First-principles data

| crystal | case | theory | remark | result |
|---|---|---|---|---|
| gaseous FeOCl⁺ | quintet, cation of: chlorooxoiron | ωB97X-D3(BJ) | - | Hirshfeld charge q(Fe) 0.95 e; Hirshfeld charge q(O) -0.06 e; Hirshfeld charge q(Cl) 0.12 e; Hirshfeld Nα − Nβ for the Fe atom 3.30; Hirshfeld Nα − Nβ for the O atom 0.46; Hirshfeld Nα − Nβ for the Cl atom 0.24 |
| gaseous Fe(PF3) | name: (trifluorophosphine)iron | ωB97X-D3(BJ) | a ground state's spin is unsure | Hirshfeld charge q(Fe) -0.02 e; Hirshfeld charge on the PF3 ligand 0.02 e; Hirshfeld Nα − Nβ for the Fe atom 4.02; Hirshfeld spin population on the trifluorophosphine ligand -0.02 |
| gaseous FeI2(CO)4⁺ | doublet, rearranged, cation of: tetracarbonyldiiodoiron | ωB97X-D3(BJ) | - | Hirshfeld charge q(Fe) -0.01 e; Hirshfeld charge per I atom 0.17 e; Hirshfeld Nα − Nβ for the Fe atom 0.03; Hirshfeld spin population on each I atom 0.48 |
| gaseous Fe(C4H6)(CO)2⁻ | doublet, anion of: (butadiene)dicarbonyliron | ωB97X-D3(BJ) | - | Hirshfeld charge q(Fe) -0.03 e; Hirshfeld charge on the butadiene ligand -0.48 e; lowest CO ligand charge (Hirshfeld) -0.25 e; maximum Hirshfeld ligand charge q_max(CO) -0.24 e; Hirshfeld Nα − Nβ for the Fe atom 1.25; Hirshfeld spin population on the butadiene ligand -0.04 |
| gaseous FeCpCl⁻ | quartet, anion of: chloro(cyclopentadienyl)iron | ωB97X-D3(BJ) | - | Hirshfeld charge q(Fe) -0.01 e; Hirshfeld charge on the Cp ligand -0.52 e; Hirshfeld charge q(Cl) -0.47 e; Hirshfeld Nα − Nβ for the Fe atom 2.84; Cp spin population (Hirshfeld) 0.09; Hirshfeld Nα − Nβ for the Cl atom 0.07 |
| gaseous FeCpMe(CO)⁻ | doublet, anion of: carbonyl(cyclopentadienyl)(methyl)iron | ωB97X-D3(BJ) | - | Hirshfeld charge q(Fe) -0.01 e; Hirshfeld charge on the Cp ligand -0.38 e; q_Hirshfeld(CH₃) -0.32 e; net Hirshfeld charge on coordinated CO -0.30 e; Hirshfeld Nα − Nβ for the Fe atom 1.14; Cp spin population (Hirshfeld) 0.02 |
| gaseous Fe(CO)3(PH3) | name: tricarbonyl(phosphine)iron | ωB97X-D3(BJ) | a ground state's spin is unsure | Hirshfeld charge q(Fe) -0.06 e; Hirshfeld fragment charge of each CO ligand -0.06 e; phosphine ligand charge (Hirshfeld) 0.24 e; Hirshfeld Nα − Nβ for the Fe atom 1.80; Hirshfeld α − β electron population per carbonyl ligand 0.02; Hirshfeld spin population of the coordinated phosphine 0.13 |
| gaseous Fe(CO)(NO)2⁻ | doublet, anion of: carbonyldinitrosyliron | ωB97X-D3(BJ) | - | Hirshfeld charge q(Fe) -0.03 e; net Hirshfeld charge on coordinated CO -0.25 e; Hirshfeld charge on each nitrosyl ligand -0.36 e; Hirshfeld Nα − Nβ for the Fe atom -2.01; spin population (Hirshfeld) of coordinated CO 0.34; Hirshfeld spin population on each nitrosyl ligand 1.33 |
| gaseous FeCl2(CO)4 | name: tetracarbonyldichloroiron | ωB97X-D3(BJ) | - | Hirshfeld charge q(Fe) 0.00 e; Hirshfeld charge per Cl atom -0.27 e; Hirshfeld fragment charge of each CO ligand 0.14 e |